{"compound": "rhombohedral In2Ti5C3", "space_group": "#166", "method": "isotropic Eliashberg theory in r2SCAN", "superconducting critical temperature Tc (isotropic Migdal–Eliashberg, r2SCAN) [K]": 0.0}
{"compound": "orthorhombic Co2Y3Ge7", "space_group": "#65", "system": "(100) surface plane, no spin", "method": "DFT-r2SCAN", "γ_surf [J m-2]": 1.12}
{"compound": "CaFe2O4-type La2BaO4", "method": "DFT-r2SCAN", "magnetization M [Bohr magnetons per atom]": 0.00}
{"compound": "CuAl2-type Ta2Ni", "space_group": "I4/mcm", "method": "r2SCAN+rVV10", "calculated density [g/cm^3]": 15.19, "energy relative to competing phases [meV atom⁻¹]": -58, "cohesive energy [eV/atom]": 7.45, "electronic DOS g(EF) [per eV per atom]": 0.84}